Simulation summary

Formula  Space group  Theory  Computed bandgap [eV]
CsBaSi2NH6F22  P1  GW (G0W0 from r2SCAN)  10.61